First-principles data

- BP:Se (F-43m, N_Se = 6.7×10²⁰ cm⁻³, 1.56% of P sites), ordered doping, neutral -43m-symmetry centers, lattice parameters constrained to those of the undoped r2SCAN crystal: r²SCAN (remark: not checked against measurements) interatomic distance from Se averaged over its first nearest neighbors (1NN) 2.076 Å, displacement of the Se atom from its ideal lattice site 0.00 Å, mean radius R_1 of the replaced atom's first coordination shell in the dopant-free host 1.964 Å